α-cristobalite SiO2(101) surface with 4.9 single silanol groups/nm², reaction O-AlCl(OH)* + H2O → O-Al(OH)2* + HCl (co-reactant's ligand exchange; following O-H* + AlCl3 → O-AlCl2* + HCl and then O-AlCl2* + H2O → O-AlCl(OH)* + HCl; the grafted Al is bonded to one O and one OH of the surface), simulation cell of area 1.63 nm²; transition-state theory on rev-vdW-DF2//r2SCAN+rVV10 (remark: r2SCAN+rVV10 missed its lab check on barriers; a higher saddle may lie on the way; the products lie above the transition state); log10 of the reaction rate per free site (s⁻¹) from the gas phase at 1 Torr and 200 °C: 0.8; log10 of the reaction rate per free site (s⁻¹) from the gas phase at 1 Torr and 300 °C: 0.9; log10 of the reaction rate per free site (s⁻¹) from the gas phase at 1 Torr and 400 °C: 1.0; log10 of the rate constant (s⁻¹) for reaction from the adsorbed state at 100 °C: -0.2; log10 of the rate constant (s⁻¹) for reaction from the adsorbed state at 200 °C: 2.5; log10 of the rate constant (s⁻¹) for reaction from the adsorbed state at 300 °C: 4.2